{"compound": "monoclinic gallium sesquioxide", "system": "(Li_Ga–Zn_Ga) defect complex, in its lowest form at each charge", "method": "DD-r²SCAN", "remark": "the pair may not be bound; its two charges lie on unlike sites or axes; not checked against measurements", "transition level above valence band (-1/-2) [eV]": 2.19, "pressure coefficient of the transition level's height above the valence band (-1/-2) [meV/GPa]": -5, "pressure coefficient of the transition level's depth below the conduction band (-1/-2) [meV/GPa]": 50}
{"compound": "amorphous InGaO_x (In/Ga = 2/1)", "system": "11 non-hydroxyl O atoms (those within 4 Å of the defect) at interstitial H (charge -1; as a hydroxyl; nearest metals Ga at 2.5 Å, In at 2.5 Å, In at 2.9 Å, In at 2.9 Å and Ga at 2.9 Å)", "method": "r2SCAN meta-GGA", "remark": "not checked against measurements; a learned potential made the glass; metals trap two of the electrons, and in HSE06 such forms are almost never as stable as charge +1; includes a lasting rearrangement of the glass; without the cell's charged background, about 0.2 eV higher per unit of positive charge", "mean initial-state O 1s binding-energy shift (relative to the same atoms without the defect) [eV]": -0.01}
{"compound": "carbon", "space_group": "Fd-3m", "system": "(Al_C–Cᵢ) defect complex, charge 0, spin 1/2, about C1 symmetry, nucleus: C with 3 C at 1.33 to 1.44 Å, part of the defect and with the most spin", "method": "HSE06 hybrid DFT", "isotropic ¹³C hyperfine coupling a [MHz]": 90.2, "axial ¹³C hyperfine coupling b (A∥ = a + 2b) [MHz]": 80.4, "net spin on the atom (in its Voronoi cell) [electrons]": 0.667, "net s spin on the atom (in its PAW sphere) [electrons]": 0.027, "net p spin on the atom (in its PAW sphere) [electrons]": 0.433}
{"compound": "amorphous InZnO_x (In/Zn = 1/3)", "system": "O atom (bonded to 2 In and 2 Zn; 3.13 Å from the defect) (the lower in coupling of 2 such) at an O vacancy holding one H (charge +1; as H on metal; the missing O was bonded to 1 In and 3 Zn; nearest metals Zn at 1.8 Å, Zn at 2.0 Å, In at 2.4 Å, Zn at 2.5 Å and Zn at 3.0 Å)", "method": "r2SCAN meta-GGA", "remark": "such values missed their lab check; a learned potential made the glass", "quadrupole coupling C_Q of ¹⁷O [MHz]": -3.66, "field-gradient asymmetry η": 0.50}
{"compound": "bulk MnCl2", "space_group": "R-3m", "system": "etch reaction MnCl2(s) + HCOOH(g) → MnCl(HCOO)(g) + HCl(g)", "method": "ωB97M-V//r²SCAN+rVV10", "remark": "only r2SCAN+rVV10 has a lab check's verdict", "overall reaction energy per atom removed [eV]": 2.63}
{"compound": "wz-MgO with 2 Zn in place of Mg in 16 formula units", "system": "one quasi-random cell, stress-free, space group P2/m", "method": "r²SCAN+rVV10", "remark": "not checked against measurements; the wurtzite cell's phonons weren't tested", "mean bond length of Mg [Å]": 2.031, "effective coordination number of Mg": 4.9, "mean bond length of Zn [Å]": 2.054, "effective coordination number of Zn": 4.9}
{"compound": "gold", "space_group": "Fm-3m", "system": "Zr_Au at the 60° 1/2⟨110⟩ dislocation, Burgers vector 1/2⟨110⟩, line along ⟨110⟩, glide plane (111), one defect per 8.7 Å of line", "method": "DFT (PBEsol)", "distance from Zr to its nearest atom (at the core) [Å]": 2.81, "Löwdin charge of Zr (at the core) [e]": -0.04, "distance of its best site from the core's centre [Å]": 3.9, "excess Voronoi volume of its best site in the clean core [%]": 4.7}
{"compound": "2H-moly disulfide", "space_group": "P6₃/mmc", "system": "(C_S–Re_Mo) defect complex, 2H polytype, at the measured lattice, charge 0, Cs symmetry, local vibrational mode: the highest of 3", "method": "r2SCAN meta-GGA", "harmonic wavenumber [cm-1]": 601, "harmonic wavenumber (¹³C in place of ¹²C at the defect's C) [cm-1]": 579}
{"compound": "fluorinated monoclinic ZrO2(-111), with 18.0 F per nm²", "system": "ligand transfer F* + NbCl5 → Cl* + NbFCl4, which hands Cl to a top Zr atom (originally bonded to 5 F and 3 O), 1.33 nm² cell", "method": "ωB97M-V//r²SCAN+rVV10", "remark": "not checked against measurements; the starting site has a lower form; the surface is metastable, as it has a lower form", "adsorption energy before reaction (negative if bound) [eV]": -0.88, "reaction energy (from the separated reactants to the adsorbed products, before desorption) [eV]": -0.46, "reaction energy (from the separated reactants to the separated products, in the surface's lowest form found) [eV]": 0.12}
{"compound": "(2×1)-reconstructed Ge(100) surface with each dimer atom capped by a single Br", "system": "etch step (*Ge)2GeBr2 → the surface without it + GeBr2(g) (GeBr2 leaving; once the site has reacted with 1 Br2), 1.28 nm² cell", "method": "HSE06-D3(BJ)//r²SCAN+rVV10", "remark": "not checked against measurements; includes the strain of a crowded layer; one ligand starts as a bridge to another atom; other bonds change too", "reaction energy (to the adsorbed products, before desorption) [eV]": 0.32}
{"compound": "CH₃CHCH* → CH₃CCH* + H* step on Al-terminated D0₂₃-ZrAl₃(110)", "method": "rev-vdW-DF2", "C-H distance in the transition state (breaking bond) [Å]": 1.61, "magnitude of the transition state's imaginary frequency (rigid slab) [cm-1]": 879, "net Bader charge on the adsorbate in the transition state [e]": -2.25, "zero-point correction to the forward barrier [eV]": -0.18}
{"compound": "clean titanium (0001) surface", "system": "ordered monolayer of the phosphonic acid C10H6F17O3P (R-PO(OH)2 → RPO3H* + ½ H2, R = 1H,1H,2H,2H-perfluorodecyl), 2.25 molecules per nm², 1 per cell", "method": "rev-vdW-DF2", "remark": "this kind of calculation missed its lab check; r2SCAN+rVV10's magnetism here may be an artefact; such tilts were far too large; without spin, though the layer may be magnetic", "tilt of the tails from the surface normal [degrees]": 57}
{"compound": "O-site vacancy in an amorphous InGaZnO₄ model cooled at 3 K/ps", "system": "mean over sites", "method": "DD-PBE0 + transition-state theory with r²SCAN prefactors", "remark": "a learned potential made the glass; not checked against measurements; in r2SCAN it would probably ionise first at most sites; a larger cell would probably lower r2SCAN's barrier at most sites", "log10 of the lowest-barrier hop's rate per second (charge 0, the vacancy moves, at 100 °C)": -9.3, "log10 of the lowest-barrier hop's rate per second (charge 0, the vacancy moves, at 250 °C)": -2.7, "log10 of the lowest-barrier hop's rate per second (charge 0, the vacancy moves, at 400 °C)": 1.0}
{"compound": "the aqueous cleavage of the Si-O bond of Si(OH)3-OH by water", "system": "1 further explicit water, in pure water, an alternative to the lowest path found, associative path", "method": "LC-ωPBE-D3(BJ)/SMD//B3LYP-D4", "remark": "this method missed its lab check", "Gibbs energy barrier at 25 °C (largest rise from the reactants or any minimum reached first) [kJ/mol]": 105.7}
{"compound": "elemental tantalum", "space_group": "Im-3m", "system": "vacancy-trapped helium, vacancies in equilibrium, under 1 bar of He, if no compound forms", "method": "PBEsol on rescaled r²SCAN geometries", "remark": "not checked against measurements", "log10 of the solubility in He atoms per host atom (100 °C)": -72.1, "log10 of the solubility in He atoms per host atom (400 °C)": -42.4, "log10 of the solubility in He atoms per host atom (800 °C)": -28.6}
{"compound": "amorphous In-Ga-Zn oxide (In:Ga:Zn = 1:2:1)", "system": "O atom (bonded to 4 In; 3.43 Å from the defect) at interstitial H (charge +1; as a hydroxyl; nearest metals Zn at 2.4 Å, Ga at 2.4 Å, In at 2.6 Å, In at 2.6 Å and In at 2.7 Å)", "method": "HSE06 on r²SCAN geometries", "remark": "such values missed their lab check; a learned potential made the glass", "quadrupole coupling C_Q of ¹⁷O [MHz]": -2.27}